Calculated properties

Within PET-OMAD-S (machine-learned potential), hexagonal VPdS2 (space group P-6m2) is found to have a shear modulus (Hill average) of 47.12 GPa, a Young's modulus (Hill average) of 125.0 GPa, an elastic constant C11 of 151.3 GPa, an elastic constant C12 of 65.51 GPa, an elastic constant C13 of 80.21 GPa and an elastic constant C33 of 456.0 GPa.
orthorhombic BaSrSn4O6 (space group Amm2) was studied in MACE-MPA-0 (machine-learned potential), where its shear modulus (Hill average) equals 20.69 GPa, its Young's modulus (Hill average) equals 51.83 GPa, its highest zone-centre vibration of the computed cell equals 551.2 cm⁻¹, its Poisson's ratio (Hill average) equals 0.252, its longitudinal speed of sound in a polycrystal equals 3.417 km/s and its transverse speed of sound in a polycrystal equals 1.967 km/s.
orthorhombic TaNb2Ru5 (space group Pbam) was studied in PET-MAD-S 1.6 (machine-learned potential), where its shear modulus (Hill average) equals 103.4 GPa, its Young's modulus (Hill average) equals 266.6 GPa, its Poisson's ratio (Hill average) equals 0.289, its longitudinal speed of sound in a polycrystal equals 5.425 km/s, its transverse speed of sound in a polycrystal equals 2.957 km/s and its elastic Debye temperature equals 395.5 K.
tetragonal Ti5ZnGa2 (space group I4/mmm) was studied in MACE-MPA-0 (machine-learned potential), where its shear modulus (Hill average) equals 50.85 GPa, its Young's modulus (Hill average) equals 132.9 GPa, its elastic constant C11 equals 149.1 GPa, its elastic constant C12 equals 91.41 GPa, its elastic constant C13 equals 100.6 GPa and its elastic constant C33 equals 149.9 GPa.
Within MEAM (force field), tetragonal PdNi3 (space group P4/mmm) is found to have a shear modulus (Hill average) of 78.29 GPa, a Young's modulus (Hill average) of 206.1 GPa, an elastic constant C11 of 320.2 GPa, an elastic constant C12 of 101.3 GPa, an elastic constant C13 of 151.6 GPa and an elastic constant C33 of 237.3 GPa.
Within EAM (force field), Co2Pt2Ni7 (space group C2/m) is found to have a shear modulus (Hill average) of 67.21 GPa, a Young's modulus (Hill average) of 180.6 GPa, a Poisson's ratio (Hill average) of 0.343, a longitudinal speed of sound in a polycrystal of 4.812 km/s, a transverse speed of sound in a polycrystal of 2.352 km/s and an elastic Debye temperature of 349.3 K.
Within PET-OMat-S+D3(BJ) (machine-learned potential), monoclinic Hf2SSe3 (space group P2/m) is found to have a shear modulus (Hill average) of 27.65 GPa, a Young's modulus (Hill average) of 66.82 GPa and a Poisson's ratio (Hill average) of 0.208.
Within PET-OMat-S (machine-learned potential), tetragonal CrWMn2Rh12 (space group I4/mmm) is found to have a shear modulus (Hill average) of 133.2 GPa, a Young's modulus (Hill average) of 333.9 GPa, a highest zone-centre vibration of the computed cell of 240.0 cm⁻¹, an energy of mixing from CrMnRh6 and WMnRh6 in the P4/mmm structure of -3.061 meV/atom, a Poisson's ratio (Hill average) of 0.253 and a longitudinal speed of sound in a polycrystal of 5.840 km/s.
Within MACE-MPA-0 (machine-learned potential), IrCo4Al5 (space group P4/mmm) is found to have a shear modulus (Hill average) of 115.1 GPa, a Young's modulus (Hill average) of 289.7 GPa, an elastic constant C11 of 330.4 GPa, an elastic constant C12 of 131.2 GPa, an elastic constant C13 of 142.8 GPa and an elastic constant C33 of 308.9 GPa.
cubic KBaSb (space group F-43m) was studied in PBEsol, where its shear modulus (Hill average) equals 9.79 GPa, its Young's modulus (Hill average) equals 25.39 GPa, its elastic constant C11 equals 36.75 GPa, its elastic constant C12 equals 12.84 GPa and its elastic constant C44 equals 8.56 GPa.
Within PET-MAD-S 1.6 (machine-learned potential), orthorhombic Be3ZnSeTe3 (space group Pmm2) is found to have a shear modulus (Hill average) of 38.00 GPa, a Young's modulus (Hill average) of 93.01 GPa, a Poisson's ratio (Hill average) of 0.224, a longitudinal speed of sound in a polycrystal of 4.575 km/s, a transverse speed of sound in a polycrystal of 2.729 km/s and an elastic Debye temperature of 318.4 K.
monoclinic K4AuCuP2 (space group C2/m) was studied in MACE-MPA-0 (machine-learned potential), where its shear modulus (Hill average) equals 10.16 GPa, its Young's modulus (Hill average) equals 26.32 GPa, its highest zone-centre vibration of the computed cell equals 328.7 cm⁻¹, its Poisson's ratio (Hill average) equals 0.295, its longitudinal speed of sound in a polycrystal equals 3.088 km/s and its transverse speed of sound in a polycrystal equals 1.665 km/s.
Within PET-MAD-S 1.6 (machine-learned potential), tetragonal HfZrTi2N4 (space group P4mm) is found to have a shear modulus (Hill average) of 136.7 GPa, a Young's modulus (Hill average) of 341.4 GPa, an elastic constant C11 of 413.9 GPa, an elastic constant C12 of 200.9 GPa, an elastic constant C13 of 91.00 GPa and an elastic constant C33 of 445.9 GPa.
Within PET-OMat-S (machine-learned potential), Fe2P-type Pt2Ge is found to have a shear modulus (Hill average) of 23.89 GPa, a Young's modulus (Hill average) of 68.62 GPa, an elastic constant C11 of 208.6 GPa, an elastic constant C12 of 184.9 GPa, an elastic constant C13 of 164.8 GPa and an elastic constant C33 of 184.8 GPa.
tetragonal VRu2Zn (space group P4/mmm) was studied in PET-MAD-S 1.6 (machine-learned potential), where its shear modulus (Hill average) equals 80.89 GPa, its Young's modulus (Hill average) equals 213.1 GPa, its elastic constant C11 equals 338.7 GPa, its elastic constant C12 equals 155.9 GPa, its elastic constant C13 equals 128.0 GPa and its elastic constant C33 equals 265.5 GPa.
Within MACE-MPA-0 (machine-learned potential), cubic NbVW2 (space group F-43m) is found to have a shear modulus (Hill average) of 91.88 GPa, a Young's modulus (Hill average) of 249.1 GPa, an elastic constant C11 of 481.6 GPa, an elastic constant C12 of 189.3 GPa, an elastic constant C44 of 66.74 GPa and a Poisson's ratio (Hill average) of 0.355.
Within PET-OMat-S (machine-learned potential), Au9Sn (space group C2/m) is found to have a shear modulus (Hill average) of 6.05 GPa, a Young's modulus (Hill average) of 17.84 GPa, a Poisson's ratio (Hill average) of 0.474, a longitudinal speed of sound in a polycrystal of 2.712 km/s, a transverse speed of sound in a polycrystal of 0.598 km/s and an elastic Debye temperature of 76.83 K.
Within PBEsol, trigonal Al2B6N5P3 (space group P3m1) is found to have a shear modulus (Hill average) of 136.6 GPa, a Young's modulus (Hill average) of 336.8 GPa, an elastic constant C11 of 382.6 GPa, an elastic constant C12 of 130.6 GPa and an elastic constant C13 of 74.58 GPa.
Within MACE-MPA-0+D3(BJ) (machine-learned potential), Cs2Au4AsP (space group Amm2) is found to have a shear modulus (Hill average) of 8.70 GPa, a Young's modulus (Hill average) of 23.24 GPa, a highest zone-centre vibration of the computed cell of 344.3 cm⁻¹, an energy of mixing from CsAu2P and CsAu2As in the Cmcm structure of 1.542 meV/atom, a Poisson's ratio (Hill average) of 0.336 and a longitudinal speed of sound in a polycrystal of 2.176 km/s.
orthorhombic Zr2CuAg3Si4 (space group C222) was studied in PET-OMAD-S (machine-learned potential), where its shear modulus (Hill average) equals 45.56 GPa, its Young's modulus (Hill average) equals 122.7 GPa, its highest zone-centre vibration of the computed cell equals 534.2 cm⁻¹, its energy of mixing from ZrCu2Si2 and ZrAg2Si2 in the I4/mmm structure equals 17.98 meV/atom, its Poisson's ratio (Hill average) equals 0.347 and its longitudinal speed of sound in a polycrystal equals 5.236 km/s.
Within MEAM (force field), zeta-Ti4N3 (remark: doubtful: the cell is unstable against strain in DFT) is found to have a shear modulus (Hill average) of 97.91 GPa, a Young's modulus (Hill average) of 255.1 GPa, an elastic constant C11 of 403.9 GPa, an elastic constant C12 of 139.1 GPa, an elastic constant C13 of 142.2 GPa and an elastic constant C33 of 301.0 GPa.
Within MACE-MPA-0 (machine-learned potential), monoclinic W2Ni3IrCo2 (space group Pm) is found to have a shear modulus (Hill average) of 123.6 GPa, a Young's modulus (Hill average) of 322.5 GPa, a highest zone-centre vibration of the computed cell of 255.4 cm⁻¹, an energy of mixing from WIr2Co and WNi2Co in the Ama2 structure of -7.055 meV/atom, a Poisson's ratio (Hill average) of 0.305 and a longitudinal speed of sound in a polycrystal of 5.542 km/s.
trigonal In2Al4P5As (space group P3m1) was studied in PBEsol, where its shear modulus (Hill average) equals 38.35 GPa, its Young's modulus (Hill average) equals 98.72 GPa, its elastic constant C11 equals 132.5 GPa and its elastic constant C12 equals 54.87 GPa.
orthorhombic MgPb2S3 (space group Immm) was studied in MACE-MPA-0 (machine-learned potential), where its shear modulus (Hill average) equals 15.59 GPa, its Young's modulus (Hill average) equals 42.59 GPa, its Poisson's ratio (Hill average) equals 0.366, its longitudinal speed of sound in a polycrystal equals 3.464 km/s, its transverse speed of sound in a polycrystal equals 1.592 km/s and its elastic Debye temperature equals 185.0 K.
Within SevenNet-0 (machine-learned potential), orthorhombic NbVO4 (space group Cmcm) is found to have a shear modulus (Hill average) of 27.85 GPa, a Young's modulus (Hill average) of 73.75 GPa, a highest zone-centre vibration of the computed cell of 882.8 cm⁻¹, a Poisson's ratio (Hill average) of 0.324, a longitudinal speed of sound in a polycrystal of 5.078 km/s and a transverse speed of sound in a polycrystal of 2.590 km/s.
Within r2SCAN, triclinic Rb2Bi2O5 (space group P1) (remark: doubtful: a reported test of magnetic order or of stability may not show what is said of it) is found to have a shear modulus (Hill average) of 14.80 GPa and a Young's modulus (Hill average) of 37.78 GPa.
Within MACE-MPA-0 (machine-learned potential), tetragonal Nb4CrN5 (space group I4/m) is found to have a shear modulus (Hill average) of 45.82 GPa, a Young's modulus (Hill average) of 130.0 GPa, an elastic constant C11 of 346.9 GPa, an elastic constant C12 of 279.9 GPa, an elastic constant C13 of 149.8 GPa and an elastic constant C33 of 542.2 GPa.
monoclinic Pb4Cd3S5Te2 (space group Cm) was studied in PBEsol, where its shear modulus (Hill average) equals 23.87 GPa, its Young's modulus (Hill average) equals 62.72 GPa and its Poisson's ratio (Hill average) equals 0.314.
monoclinic Sc6HfTi3N8 (space group Cm) was studied in MACE-MPA-0 (machine-learned potential), where its shear modulus (Hill average) equals 73.76 GPa, its Young's modulus (Hill average) equals 192.1 GPa, its highest zone-centre vibration of the computed cell equals 581.1 cm⁻¹, its energy of mixing from Sc3Hf2N4 and Sc3Ti2N4 in the R-3m structure equals 3.008 meV/atom, its Poisson's ratio (Hill average) equals 0.302 and its longitudinal speed of sound in a polycrystal equals 7.008 km/s.
orthorhombic Fr3KBr3Cl (space group Amm2) was studied in PBEsol, where its shear modulus (Hill average) equals 5.78 GPa, its Young's modulus (Hill average) equals 15.10 GPa, its highest zone-centre vibration of the computed cell equals 123.4 cm⁻¹, its energy of mixing from Fr3KBr4 and Fr3KCl4 in the Cmmm structure equals 5.244 meV/atom, its Poisson's ratio (Hill average) equals 0.307 and its longitudinal speed of sound in a polycrystal equals 2.132 km/s.
Within MACE-MPA-0 (machine-learned potential), tetragonal Sr2TaO4 (space group I4/mmm) is found to have a shear modulus (Hill average) of 53.79 GPa, a Young's modulus (Hill average) of 141.5 GPa, an elastic constant C11 of 242.0 GPa, an elastic constant C12 of 65.52 GPa, an elastic constant C13 of 80.92 GPa and an elastic constant C33 of 208.9 GPa.
monoclinic CrMo2C2 (space group C2/m) was studied in MACE-MPA-0 (machine-learned potential), where its shear modulus (Hill average) equals 96.46 GPa, its Young's modulus (Hill average) equals 252.5 GPa, its elastic constant C11 equals 328.9 GPa, its elastic constant C12 equals 139.3 GPa, its elastic constant C13 equals 162.2 GPa and its elastic constant C33 equals 416.4 GPa.